According to LC-ωPBE-D3(BJ)/SMD//B3LYP-D4, the aqueous cleavage of the Si-Si bond of SiH(OSiH3)(SiH3)-SiH3 (a cluster model of silicon's native oxide) by OH⁻ with N(CH3)4⁺ (associative route in 1 M pre-associated etchant with 3 extra explicit solvent waters) (remark: this method missed its lab check; in ωB97M-V/SMD it lies below a neighboring minimum, so is no barrier from that side) has a Gibbs energy of the first transition state relative to the separated reactants (Si-O forms and H transfer, 25 °C) of 27.5 kJ/mol and a Gibbs energy of the third transition state relative to the separated reactants (H transfer, 25 °C) of 7.5 kJ/mol.